[r2SCAN+rVV10] orthorhombic Cd1 Na2 S4 Sn1(010) slab (Pmn2₁, #31): VBM depth below vacuum = 5.32 eV
[Boltzmann equation in PET-MAD, on a structure that the potential relaxed and DFT didn't] cubic Cd1 Cs1 Sb1 (P2₁3, #198), temperature: 300: coherence fraction κC/κL at 300 K (MLIP, BTE) = 6.00 %, relative weight of the four-phonon channel in the scattering of phonons that carry heat, from MLIP-based Boltzmann transport at 300 K = 13.0 %, mean free path above which phonons carry half of the heat at 300 K (Boltzmann transport, machine-learned potential) = 28.6 nm, lattice contribution to the a-axis thermal conductivity at 300 K (MLFF + BTE) = 1.15 W/(m·K), lattice thermal conductivity κb at 300 K from BTE calculations with an ML potential = 1.15 W/(m·K), c-axis κ_lat at 300 K from Boltzmann transport with a machine-learned force field = 1.15 W/(m·K)
[r2SCAN] rhombohedral Dy2 P1 S1 (R3̄m, #166): volume per atom = 21.9 Å3/atom
[r2SCAN] Cu12Al3Si4 (I-43d): B0 = 146 GPa
[PBEsol] orthorhombic C1 Ge1 Nb2 Sc1 (Cmcm, #63): net magnetic moment μ = 0.00 μB/atom
[r2SCAN] tetragonal Ge1 Mg1 Mn1 (P4/nmm, #129): E_form = -0.30 eV atom⁻¹
[r2SCAN+rVV10] tetragonal Te4 V1 (P4/mcc, #124): mass density = 6.35 g/cm^3, E_hull (compound itself excluded from the hull) = 86 meV per atom, cohesive energy (E_coh) = 3.23 eV atom⁻¹
[r2SCAN] orthorhombic Ge1 Os1 (Pnma, #62): volume per atom = 14.8 Å3/atom
[r2SCAN+rVV10, with independent particles] orthorhombic Nb5 Sb2 Si1 (Cmcm, #63): optical constant k of the film at 193 nm = 2.52, film n at 193 nm = 1.96, thickness needed to block 193 nm light to OD 3 = 42 nm
[r2SCAN+U with the gap of HSE06, with independent particles] NiPtO3 (R-3): optical constant k of the film at 248 nm = 1.20, film n at 248 nm = 3.03
[r2SCAN+U] orthorhombic Ni2 O7 Tl2 (Imma, #74): B0 = 200 GPa
[r2SCAN+rVV10] rhombohedral Cu3 Ge1 In6 Te13 Tl1(31̄2̄1) slab (R3, #146) (remark: may be polar): surface energy γ = 0.48 J/m²
[r2SCAN] CsAu3In4 (P4/mmm): volume per atom = 26.6 Å3/atom
[r2SCAN+rVV10] triclinic Ag3 F10 N1 O1 (P1, #1): mass density = 4.52 g/cm^3, E_hull (compound itself excluded from the hull) = 21 meV per atom, cohesive energy (E_coh) = 2.78 eV atom⁻¹
[the static χ⁽²⁾, static, by perturbation theory] rhombohedral B4 F34 Ge1 Mg3 Sb4 (R3̄, #148): static SHG d_max (parallel polarizations) = 0.00 pm/V, static powder d_eff = 0.00 pm/V
[r2SCAN] KGaO2 (Pbca): E_form = -2.04 eV atom⁻¹
[phonons alone in r2SCAN, at 300 K] orthorhombic Ca1 Cu2 Ga1 (Pna2₁, #33): electron mean free path λ at 300 K (r2SCAN, with any SOC correction) = 11.0 nm, intrinsic (phonon-limited) resistivity ρ at 300 K = 23.33 μΩ-cm
[HSE06+D3] monoclinic B4 H7 N3 O5 (P2₁, #4): net magnetic moment μ = 0.00 μB/atom
[r2SCAN] monoclinic O12 Sm1 Ta3 Y2 (P2/c, #13) (remark: 4f moments left out): net magnetic moment μ = 0.00 μB/atom
[the study of a defect (r2SCAN+rVV10, against HSE06's band edges)] Bi2SeS2 (R-3m), Pb on Bi's site: ΔHf of the defect at EF = E_VBM + Eg/2 in its most favorable growth limit = 0.29 eV
[vdW-DF3-opt2] tetragonal S1 Ta2 (P4/nmm, #129): E_form = -0.64 eV atom⁻¹
[r2SCAN] trigonal La4 O27 Ti2 W7 (P321, #150): E_form = -2.81 eV atom⁻¹
[HSE06] tetragonal As1 Ga1 Ge6 (I4̄2m, #121): calculated direct gap Eg^dir = 0.64 eV
[G0W0@r2SCAN, with spin-orbit coupling where it matters, at 300 K] orthorhombic Ca2 O7 Ta2 (Imma, #74), start: r²SCAN, carriers: holes: DOS mass of holes mdh from G0W0 quasiparticle bands = 4.75 m0